DFT results

1. melt-quenched amorphous silicon magnesium yttrium oxide (Mg/(Si+Mg+Y) = 0.15, Y/(Si+Mg+Y) = 0.12): r2SCAN+rVV10 (remark: a learned potential made the glass) density 2.809 g/cm³, Young's modulus 81.922 GPa, mean coordination of the cations 4.407, mean bond length 1.811 Å, formation energy -3.065 eV/atom
2. melt-quenched amorphous tin gallium aluminum oxide (Ga/(Sn+Ga+Al) = 0.36, Al/(Sn+Ga+Al) = 0.24): r2SCAN+rVV10 (remark: a learned potential made the glass) density 5.49 g/cm³
3. melt-quenched amorphous SiAlON (24.2 at.% Si, 14.2 at.% Al, 44.9 at.% O and 16.6 at.% N): a learned potential density 2.672 g/cm³, number density 79.802 atoms/nm³, mean coordination of the cations 4.091
4. amorphous Hf87Al13 oxide: r2SCAN+rVV10 (remark: a learned potential made the glass) density 8.880 g/cm³, Young's modulus 152.738 GPa, mean coordination of the cations 6.207, mean bond length 2.080 Å, formation energy -3.665 eV/atom
5. melt-quenched amorphous Ge-Se-Te (28 at.% Se and 28 at.% Te, balance Ge): r2SCAN+rVV10 (remark: a learned potential made the glass) density 5.12 g/cm³
6. melt-quenched amorphous Al-Y-O (cation ratio Al:Y = 50:50): r2SCAN+rVV10 (remark: a learned potential made the glass) density 4.26 g/cm³
7. amorphous Si72Y28 oxide: r2SCAN+rVV10 (remark: a learned potential made the glass) density 3.170 g/cm³, Young's modulus 80.458 GPa, mean coordination of the cations 4.681, mean bond length 1.891 Å, formation energy -3.204 eV/atom
8. melt-quenched amorphous Ge-Se-Te-S (30 at.% Se, 26 at.% Te and 10 at.% S, balance Ge): r2SCAN+rVV10 (remark: a learned potential made the glass) density 4.57 g/cm³